compound & space group & case & theory & result \\
\hline
VCo₂Rh & P4/mmm, no. 123 & - & r²SCAN & Weiss temperature θW -750 K; Dsw 1570 meV Å²; exchange stiffness constant Aex 24 pJ/m \\
CaMgIrGe₂ & I4̄m2, no. 119 & 193Ir Mössbauer spectrum & r²SCAN & Ir quadrupole splitting -0.38 mm/s; principal EFG component Vzz at the Ir site -2.47 ×10²¹ V/m²; ηQ(Ir) 0.00 \\
Cr₂RuN & R3m, no. 160 & - & r2SCAN + SOC & orbital moment μL of Ru for b-axis magnetisation 0.007 Bohr magnetons \\
Mn₃Fe₄ & I4/mmm, no. 139 & - & r2SCAN + SOC & magnetic anisotropy energy density -1.56 MJ/m³; E_MAE -0.12 meV per magnetic atom \\